formula  space group  functional  unit-cell parameter a [angstrom]  c-axis length [angstrom]
AlCu  R-3m, No. 166  DFT (PBEsol)  2.754  12.19